orthorhombic K₃SbS₄ (130) by r2SCAN+rVV10 -> surface energy γ 0.3 J m⁻²
cubic intermetallic RuSn (201) (No. 198) by r2SCAN meta-GGA -> surface energy γ 1.6 J m⁻²
orthorhombic lanthanum copper germanide (LaCuGe₂) (No. 63), (001) surface plane by r2SCAN meta-GGA -> surface energy γ 1.0 J m⁻²
PrNi2Sn2 (I4/mmm), (105) surface, no spin by r2SCAN meta-GGA -> surface energy γ 0.9 J m⁻²
trigonal intermetallic Mn₅Co₆Ga (0001) (No. 164) by r2SCAN meta-GGA -> surface energy γ 2.4 J m⁻²
ScGeTe4 (Cmc21), (011) surface by r2SCAN+D4 -> surface energy γ 0.3 J m⁻²
cubic intermetallic ZrTiW₄ (110) (No. 216) by r2SCAN meta-GGA -> surface energy γ 3.2 J m⁻²
cubic intermetallic AuCd₃ (111) (No. 221) by r2SCAN meta-GGA -> surface energy γ 0.5 J m⁻²
orthorhombic zirconium manganese germanide (Zr₃Mn₄Ge₄) (No. 71), (013) surface plane by r2SCAN meta-GGA -> surface energy γ 1.7 J m⁻²
SrNb8O14 (Pbam), (111) surface by r2SCAN meta-GGA (remark: may be polar) -> surface energy γ 1.5 J m⁻²
tetragonal zinc indium gallium telluride (ZnInGaTe₄) (No. 82), (103) surface plane by r2SCAN meta-GGA -> surface energy γ 0.4 J m⁻²
hexagonal intermetallic Ag₃Al (10-10) (No. 194) by r2SCAN meta-GGA -> surface energy γ 0.9 J m⁻²
hexagonal intermetallic YRh₅ (11-21) (No. 191) by r2SCAN meta-GGA -> surface energy γ 1.9 J m⁻²
cubic intermetallic BaCd (110) (No. 221) by r2SCAN+rVV10 -> surface energy γ 0.6 J m⁻²
defect chalcopyrite Al₂CdTe₄ (101) by r2SCAN meta-GGA (remark: may be polar) -> surface energy γ 0.4 J m⁻²
tetragonal perovskite SnSrO₃ (211) by r2SCAN meta-GGA -> surface energy γ 1.4 J m⁻²
orthorhombic Ta₂Bi₂SrO₉ (100) (No. 36) by r2SCAN meta-GGA -> surface energy γ 0.9 J m⁻²
La5N4Cl (C2/m), (101) surface by r2SCAN+rVV10 -> surface energy γ 0.9 J m⁻²
tetragonal copper magnesium indium sulfide (CuMg₂InS₄) (No. 121), (101) surface plane by r2SCAN+rVV10 -> surface energy γ 0.8 J m⁻²
rhombohedral Zr₆CN₃ (02-21) (No. 146) by r2SCAN+rVV10 -> surface energy γ 2.5 J m⁻²
orthorhombic intermetallic Mn₃Sn₂ (201) (No. 62) by r2SCAN meta-GGA -> surface energy γ 1.0 J m⁻²
orthorhombic scandium cobalt germanide (Sc₃Co₂Ge₃) (No. 63), (010) surface plane by r2SCAN meta-GGA -> surface energy γ 1.1 J m⁻²
BaP4Te2 (Pnma), (101) surface by r2SCAN+rVV10 (remark: may be polar) -> surface energy γ 0.5 J m⁻²
triclinic titanium tantalum oxide (TiTa₂O₆) (No. 2), (-211) surface plane by r2SCAN meta-GGA (remark: perhaps lowered by a distortion) -> surface energy γ 1.4 J m⁻²
trigonal manganese copper antimonide (MnCuSb₂) (No. 164), (02-21) surface plane by r2SCAN meta-GGA -> surface energy γ 0.7 J m⁻²
orthorhombic GeTe (061) (No. 63) by r2SCAN+D4 -> surface energy γ 0.2 J m⁻²
rhombohedral vanadium molybdenum oxide (V₃MoO₆) (No. 146), (0001) surface plane by r2SCAN+rVV10 -> surface energy γ 1.9 J m⁻²
rhombohedral hafnium carbide (Hf₆C) (No. 148), (2-1-13) surface plane by r2SCAN meta-GGA -> surface energy γ 2.0 J m⁻²
monoclinic barium scandium fluoride (BaSc₂F₈) (No. 12), (001) surface plane by r2SCAN meta-GGA -> surface energy γ 0.5 J m⁻²
Sr2Rh12Sn7 (P-6), (10-10) surface by r2SCAN meta-GGA -> surface energy γ 1.3 J m⁻²
orthorhombic lanthanum indium oxide (La₂InO) (No. 63), (101) surface plane by r2SCAN meta-GGA -> surface energy γ 0.7 J m⁻²
NaGaGe2O6 (C2/c), (100) surface by r2SCAN meta-GGA -> surface energy γ 0.8 J m⁻²